DFT results

hybrid DFT (HSE06) gives Si substituting for Al (site 4 of 6) in Ru2NiAgAl6 (C2) (1 in 18) (remark: doubtful: it includes the strain energy of another functional's geometry) an energy of substitution of 1.2 eV.
hybrid DFT (HSE06) gives Ag substituting for Ni in PtNi2Cu5 (Pbam) (1 in 8) an energy of substitution of 0.1 eV.
hybrid DFT (HSE06) gives a tellurium substitutional on sulfur (4-fold site) in MgV4S8 (F-43m, cubic) (1 in 32) an energy of substitution of 0.8 eV.
DFT (r2SCAN) predicts that a silver substitutional on silicon in C54 titanium disilicide (1 in 24) has an energy of substitution of 2.4 eV.
PET-OMat-S (machine-learned potential) gives a hafnium substitutional on yttrium (site 3 of 4) in Y4CuSn8 (Pmm2, orthorhombic) (1 in 8) an energy of substitution of 1.3 eV.
optB88-vdW gives a ruthenium substitutional on iron in TiFePt2 (P4/mmm, tetragonal) (1 in 8) (remark: doubtful: it includes the strain energy of another functional's geometry) an energy of substitution of 0.0 eV.
DFT (PBEsol) gives a rhenium substitutional on iron in CuAl2-type iron distannide (1 in 8) (remark: not the ground state) an energy of substitution of 0.6 eV.
DFT (PBEsol) gives an indium substitutional on zinc (site 1 of 3) in HgZn2O3 (Fdd2, orthorhombic) (1 in 8) an energy of substitution of -0.3 eV.
r²SCAN+SOC gives an antimony substitutional on silicon in SrRh2SiGe (Cmme, orthorhombic) (1 in 6) (remark: doubtful: it includes the strain energy of another functional's geometry) an energy of substitution of 0.6 eV.
DFT (r2SCAN) predicts that Ba substituting for La in La2Ir4Sn3Sb (C222) (1 in 6) has an energy of substitution of 1.0 eV.
DFT (PBEsol) predicts that a silicon substitutional on gallium (site 2 of 3) in Ga6SbAs5 (P31m, trigonal) (1 in 18) (remark: doubtful) has an energy of substitution of 1.1 eV.
r²SCAN+SOC gives a lanthanum substitutional on niobium in L12 NbRu3 (1 in 8) (remark: doubtful) an energy of substitution of 2.2 eV.
hybrid DFT (HSE06) predicts that a lead substitutional on tin in Ca2SnO4 (calcium orthostannate) (Imma, orthorhombic) (1 in 4) has an energy of substitution of 2.6 eV.
SevenNet-0 (machine-learned potential) gives a sodium substitutional on antimony in famatinite-type Cu3SbSe4 (1 in 4) an energy of substitution of 0.0 eV.
hybrid DFT (HSE06) predicts that a germanium substitutional on aluminum (site 1 of 5) in Ti3Ru8Al5 (I4mm, tetragonal) (1 in 10) has an energy of substitution of 0.0 eV.
r²SCAN+SOC gives an aluminum substitutional on germanium in C11b molybdenum digermanide (1 in 18) (remark: doubtful: it includes the strain energy of another functional's geometry) an energy of substitution of -0.6 eV.